{"compound": "initially unpassivated rhodium (111) surface with hydrogen adsorbed to an areal density of 12.1 atoms/nm²", "system": "0.75 nm² cell", "method": "r2SCAN+rVV10", "remark": "from a provisional projection; its electronic state is in doubt; r2SCAN+rVV10's magnetism here may be an artefact", "mean H-Rh ICOHP (added H bonded to 3 Rh, in an fcc hollow) [eV]": -1.63, "mean H-Rh bond order ICOBI (added H bonded to 3 Rh, in an fcc hollow)": 0.24}